DFT results

dehydrated amorphous SiO2 with strained, exposed Si sites and 1.4 free OH/nm², C atom (in C3H9HfO3; bonded to 3 H and O; C-O 1.45 Å) of reacted Hf(OMe)4 (split into C3H9HfO3 (on O and Si) and CH3O (on Si)), θ = 0.69 nm⁻²
functional: r²SCAN+rVV10
remark: one small patch, and a learned potential made the glass; the surface is metastable, as it has a lower form; other products may be lower
d(C–H): 1.09 Å
vertical position with respect to the top non-H surface atom prior to adsorption: 1.2 Å